Calculated properties

We ran r2SCAN on Mn2CuBi2 (P-6m2) and found that its cell volume per atom is 21.3 A^3/atom.
We ran r2SCAN on Mn ferrite (MnFe$_{2}$O$_{4}$) (Cm) and found that its magnetic moment is 0.58 μ_B/atom. In the lab, MnFe2O4 (Fd-3m) shows a saturation moment per atom of 0.714 μB (extrapolated to 0 K).
When EuAu2Si2 (I4/mmm) is calculated with r2SCAN, the magnetic moment is 0.00 μ_B/atom.
We ran HSE06 on LaMnSiN3 (Cm) and found that its theoretical VBM–CBM gap is 2.40 eV.
We ran r2SCAN on dolomite-type barium titanium borate (R-3) and found that its formation energy per atom is -3.05 eV atom⁻¹.
We ran PBEsol+DMFT at 600 K, paramagnetic on Pr$_{2}$Fe$_{2}$O$_{3}$Se$_{2}$ (I4/mmm) (double counting: following, kelvin: 600) (remark: 4f levels left out; 4f moments left out) and found that its paramagnetic DFT+DMFT gap is 2.1 eV, its DMFT long-time local moment along one axis in the paramagnetic state, maximum over sites is 3.8 Bohr magnetons and its highest DMFT-calculated instantaneous local moment along the quantization axis is 3.82 Bohr magnetons.
We ran PBE+U on Ac2MgVO6 (Pmna) and found that its magnetic moment is 0.00 μ_B/atom.
When the La-Rh-Ag-Sn compound LaRhAgSn$_{2}$ (P4/nmm) is calculated with r2SCAN, the density is 8.41 g/cm³, the atomization energy per atom is 4.43 eV atom⁻¹ and the DOS(E$_{F}$) is 0.459 per eV per atom.
When Ni$_{2}$TlGe$_{2}$ (nickel thallium germanide) (I4/mmm) is calculated with r²SCAN+rVV10, the cell volume per atom is 18.5 A^3/atom.
We ran r2SCAN on K$_{2}$NiFeO$_{4}$ (potassium nickel iron oxide) (I-4) and found that its formation energy per atom is -1.54 eV atom⁻¹.
When V$_{3}$As$_{4}$O$_{15}$ (Cm) is calculated with r²SCAN+U, the cell volume per atom is 13.2 A^3/atom.
When LiMo4S8 (P-6m2) is calculated with r2SCAN, the magnetic moment is 0.00 μ_B/atom.